ScInO₃ (No. 148)
functional: perturbation theory (r2SCAN)
electronic permittivity, as AMSET was given it: 4.3

Bi₂SnTe₄ (No. 166), temperature: 600, bands: hse06, carriers: holes, doping: 19
functional: perturbation theory (r2SCAN)
electronic permittivity, as AMSET was given it: 24.6